PBE+D3(BJ) gives Al2PCl2Br (space group P2/m, No. 10) a formation energy of -1.07 eV per atom.
DFT-PBE gives Al3InP4 (space group Amm2, No. 38) (under uniaxial strain of +1.5% in the [100] direction) a lowest optical phonon at the zone centre (negative if imaginary) of 68.36 cm⁻¹.